## H_i in amorphous InGaZnO$_4$ with a low mass density of 5.53 g/cm³, 168-atom sample no. 7
HSE06 (relaxed in HSE06) + transition-state theory with r2SCAN prefactors results
remark: a learned potential made the glass; the activation energy is too high, to judge by measurements
log10 of the defect diffusivity in cm²/s, charge +1, 100 °C: -17.0
log10 of the defect diffusivity in cm²/s, charge +1, 200 °C: -13.7
log10 of the defect diffusivity in cm²/s, charge +1, 300 °C: -11.5
log10 of the defect diffusivity in cm²/s, charge +1, 400 °C: -10.0

## oxygen vacancy in 2:3:1 amorphous In-Ga-Zn oxide (In:Ga:Zn cation ratio), 174-atom sample no. 7
r2SCAN + transition-state theory results
remark: a learned potential made the glass; not checked against measurements; a lower path may be missing
log10 of the defect diffusion coefficient in cm²/s at 100 °C, with the Fermi level at the CBM and trapping at charge 0: -21.0
log10 of the defect diffusion coefficient in cm²/s at 200 °C, with the Fermi level at the CBM and trapping at charge 0: -16.8
log10 of the defect diffusion coefficient in cm²/s at 300 °C, with the Fermi level at the CBM and trapping at charge 0: -14.1
log10 of the defect diffusion coefficient in cm²/s at 400 °C, with the Fermi level at the CBM and trapping at charge 0: -12.2